At the r2SCAN level, LiPtH2 (No. 123) shows a formation energy from the elements of -0.43 eV/atom.
At the HSE06 level, Ba3P6O6N8 (No. 147) (remark: without LO-TO splitting) shows a highest-frequency Γ mode without LO–TO splitting of 1253 cm⁻¹.
According to r2SCAN+rVV10, Ag2HgSnTe4 (I-4) has a net spin moment of 0.00 μB/atom.
According to r2SCAN+rVV10, ICl3 (No. 2) has a net spin moment of 0.00 μB/atom.
According to r2SCAN, ThBiSb (No. 139) has a volumetric mass density of 9.96 g/cm^3, an energy relative to competing phases of 27 meV atom⁻¹, an E_coh of 4.39 eV/atom and a density of states at the Fermi energy of 0.29 per eV per atom.
According to r2SCAN+rVV10, Na4BaAsP (No. 160) has a net spin moment of 0.00 μB/atom.
According to r2SCAN, of the electrons alone, at long wavelengths, UO2(SO4) (P42/m) has a refraction index of 1.696 and a double refraction of 0.090.
At the rev-vdW-DF2 level, NH4OF5 (No. 42) shows a mean atomic volume of 12.2 A^3/atom.